First-principles data

PBE gives Na₅LiF₆ (space group C2/m, No. 12) a shortest distance from F to its first shell of neighbours of 2.197 Å and a longest distance from F to its first shell of neighbours of 2.387 Å.

PBEsol gives CsRbBi2F8 (space group P2/m) a shortest distance from F to its first shell of neighbours of 2.231 Å and a longest distance from F to its first shell of neighbours of 2.586 Å.

r2SCAN+D3(BJ) gives tin(IV) fluoride (space group I4/mmm, No. 139) (-1.6% biaxial strain in the (001) plane) (remark: doubtful) a shortest distance from F to its first shell of neighbours of 1.903 Å.